First-principles data

crystal & case & functional & remark & result \\
\hline
amorphous Al2O3 with 7.2 OH per nm² & reaction [C6H5N]H* + Mo(NMe2)4 → [C6H5N]Mo(NMe2)3* + HNMe2 (Mo(NMe2)4 = tetrakis(dimethylamido)molybdenum) at a full inhibitor layer of aniline (bound by aniline + OH* → C6H6N* + H2O; 4.5 per nm²), less one molecule per cell,, 1.11 nm² cell & optB88-vdW//r²SCAN+rVV10 & not checked against measurements; an unconfirmed saddle; its electronic state is in doubt; one patch of a glass that a learned potential made; the slab has a lower form & transition-state level, with the zero of energy at the separated reactants 1.43 eV; E$_{TS}$ − E$_{IS}$, with the adsorbed state as initial state (IS) 2.37 eV \\
OH-terminated amorphous HfO$_2$ (6.7 OH nm⁻²) & reaction O-H* + HfI4 → O-HfI3* + HI at a full inhibitor layer of (dimethylamino)trimethylsilane (bound by SiMe3(NMe2) + H* → SiC3H9* + C2H7N; 2.5 per nm²), 1.19 nm² surface unit cell & ωB97M-V//r²SCAN+rVV10 & not checked against measurements; one patch of a glass that a learned potential made & transition-state level, with the zero of energy at the separated reactants 0.02 eV; E$_{TS}$ − E$_{IS}$, with the adsorbed state as initial state (IS) 1.48 eV; inhibitor-induced shift in transition-state energy (inhibited minus uninhibited surface, each at its best site) 2.28 eV; ΔE$_r$ for forming the adsorbed products from the non-interacting reactants -1.39 eV; overall reaction energy, separated reactants to separated products -1.08 eV \\